DFT results

r²SCAN gives Ta3GaC [Cmcm] a calculated density of 14.23 g/cc, an E_compound − E_competing phases of 4 meV per atom, a cohesive energy of 7.42 eV atom⁻¹ and a Fermi-level density of states of 0.38 per eV per atom. r2SCAN+rVV10 predicts that Sr3Hg3Bi4 [I-43d] has a calculated density of 9.10 g/cc, an E_compound − E_competing phases of -7 meV per atom and a cohesive energy of 2.46 eV atom⁻¹. r²SCAN predicts that Ca2MgIn8 [P4/mmm] has a calculated density of 5.91 g/cc, an E_compound − E_competing phases of 51 meV per atom, a cohesive energy of 2.58 eV atom⁻¹ and a Fermi-level density of states of 0.43 per eV per atom. r2SCAN+U gives Ni7FeTa16O48 [C2/m] a calculated density of 8.38 g/cc and an E_compound − E_competing phases of 0 meV per atom. Experimentally, Cr2GaC (P63/mmc) has a density of 6.81 g/cm³ (theoretical density from lattice parameters). LDA predicts that chromium gallium carbide MAX phase has a calculated density of 7.37 g/cc, an E_compound − E_competing phases of -13 meV per atom and a Fermi-level density of states of 0.76 per eV per atom. r²SCAN gives Cu2InAlSe2S2 [C2] a calculated density of 4.79 g/cc, an E_compound − E_competing phases of 46 meV per atom and a cohesive energy of 3.81 eV atom⁻¹. r²SCAN predicts that Zr5NiGe3 [P63/mcm] has a calculated density of 7.28 g/cc, an E_compound − E_competing phases of 75 meV per atom, a cohesive energy of 5.73 eV atom⁻¹ and a Fermi-level density of states of 0.69 per eV per atom. r²SCAN gives Cr7Tc [R-3m] a calculated density of 7.43 g/cc, an E_compound − E_competing phases of 44 meV per atom, a cohesive energy of 3.79 eV atom⁻¹ and a Fermi-level density of states of 0.39 per eV per atom. r²SCAN predicts that Lu2TiO5 [Pnma] has a calculated density of 7.76 g/cc, an E_compound − E_competing phases of -4 meV per atom and a cohesive energy of 7.14 eV atom⁻¹. r²SCAN gives TaPt12In3 [P4/mmm] a calculated density of 18.56 g/cc, an E_compound − E_competing phases of 0 meV per atom, a cohesive energy of 5.74 eV atom⁻¹ and a Fermi-level density of states of 0.53 per eV per atom. r2SCAN+rVV10 predicts that GdBiSe3 [Pnma] has a calculated density of 7.54 g/cc, an E_compound − E_competing phases of 50 meV per atom and a cohesive energy of 4.23 eV atom⁻¹. As measured, CaF2 (CaF2 type, Fm-3m) has a density of 3.18 g/cm³. As measured, CaF2 (Fm-3m) has a cohesive energy of 1548 kJ/mol. r²SCAN gives Ni2In-type calcium fluoride a calculated density of 3.60 g/cc, an E_compound − E_competing phases of 191 meV per atom and a cohesive energy of 5.33 eV atom⁻¹. r²SCAN gives Ca7Ce8CrRe8H48 [F-43m] a calculated density of 6.35 g/cc, an E_compound − E_competing phases of 7 meV per atom and a cohesive energy of 3.65 eV atom⁻¹. r²SCAN predicts that YTa3N6 [P21/m] has a calculated density of 10.47 g/cc, an E_compound − E_competing phases of 58 meV per atom and a cohesive energy of 7.05 eV atom⁻¹. r²SCAN gives CaTi(BO3)2 [R-3] a calculated density of 3.27 g/cc, an E_compound − E_competing phases of 7 meV per atom and a cohesive energy of 6.66 eV atom⁻¹. r2SCAN+rVV10 predicts that LiGdTe2 [R-3m] has a calculated density of 6.03 g/cc, an E_compound − E_competing phases of -31 meV per atom and a cohesive energy of 4.23 eV atom⁻¹. r²SCAN predicts that La3AlC3 [P21/c] has a calculated density of 6.10 g/cc, an E_compound − E_competing phases of 207 meV per atom and a cohesive energy of 5.63 eV atom⁻¹. r²SCAN gives Ti3Re2Tl [P4/mmm] a calculated density of 12.07 g/cc, an E_compound − E_competing phases of -1 meV per atom, a cohesive energy of 5.54 eV atom⁻¹ and a Fermi-level density of states of 0.52 per eV per atom. r²SCAN gives CaZn2Al2 [I4/mmm] a calculated density of 3.93 g/cc, an E_compound − E_competing phases of -37 meV per atom, a cohesive energy of 2.78 eV atom⁻¹ and a Fermi-level density of states of 0.34 per eV per atom. PBEsol predicts that Ba2AlGe2 [C2/m] has a calculated density of 4.96 g/cc, an E_compound − E_competing phases of 20 meV per atom and a Fermi-level density of states of 0.22 per eV per atom. r²SCAN gives Na2Au [I4/mcm] a calculated density of 5.40 g/cc, an E_compound − E_competing phases of -13 meV per atom, a cohesive energy of 2.14 eV atom⁻¹ and a Fermi-level density of states of 0.29 per eV per atom. r2SCAN+rVV10 predicts that AgH2As3O9 [P-1] has a calculated density of 4.59 g/cc, an E_compound − E_competing phases of 4 meV per atom and a cohesive energy of 4.00 eV atom⁻¹. When Zn2SnO4 (spinel, Fd-3m) is measured, the density is 6.393 g/cm³ (X-ray density). r²SCAN predicts that inverse spinel zinc orthostannate [P4322] has a calculated density of 6.41 g/cc, an E_compound − E_competing phases of 6 meV per atom and a cohesive energy of 4.21 eV atom⁻¹. r2SCAN+rVV10 predicts that Sr3Ti2O6 [I4/mmm] has a calculated density of 4.97 g/cc, an E_compound − E_competing phases of 50 meV per atom, a cohesive energy of 6.20 eV atom⁻¹ and a Fermi-level density of states of 0.27 per eV per atom. r2SCAN+rVV10 predicts that Cd7ZnNHTe8 [P1] has a calculated density of 5.69 g/cc and a cohesive energy of 2.50 eV atom⁻¹. As measured, SnSe2 (P-3m1) has a density of 6.01 g/cm³ (trigonal) and a cohesive energy of 3.03 eV per atom (heats of formation). r2SCAN+rVV10 gives 1T-SnSe2 [P-3m1] a calculated density of 5.82 g/cc, an E_compound − E_competing phases of -67 meV per atom and a cohesive energy of 3.40 eV atom⁻¹. r²SCAN predicts that Y4CN [R-3m] has a calculated density of 4.78 g/cc, an E_compound − E_competing phases of 50 meV per atom, a cohesive energy of 5.63 eV atom⁻¹ and a Fermi-level density of states of 0.54 per eV per atom. r²SCAN predicts that Rh4SiAs3 [Pm] has a calculated density of 9.11 g/cc, an E_compound − E_competing phases of 30 meV per atom, a cohesive energy of 5.00 eV atom⁻¹ and a Fermi-level density of states of 0.36 per eV per atom. r2SCAN+U gives CaNiO3 [P6322] a calculated density of 4.00 g/cc and an E_compound − E_competing phases of 11 meV per atom. r²SCAN predicts that Sr3Nb2O7 [Cmcm] has a calculated density of 5.55 g/cc, an E_compound − E_competing phases of 11 meV per atom, a cohesive energy of 6.23 eV atom⁻¹ and a Fermi-level density of states of 0.22 per eV per atom. r2SCAN+rVV10 gives HfTe [P4/nmm] a calculated density of 10.27 g/cc, an E_compound − E_competing phases of 12 meV per atom, a cohesive energy of 5.40 eV atom⁻¹ and a Fermi-level density of states of 0.56 per eV per atom. r²SCAN predicts that PdIn3 [Cmcm] has a calculated density of 8.62 g/cc, an E_compound − E_competing phases of 46 meV per atom, a cohesive energy of 3.16 eV atom⁻¹ and a Fermi-level density of states of 0.30 per eV per atom.